Computed values

With HSE06, we obtain for a (11-20)-oriented ScFrSe2 surface in P6_3/mmc (d_slab = 6.0 Å) a calculated band gap of 2.2 eV.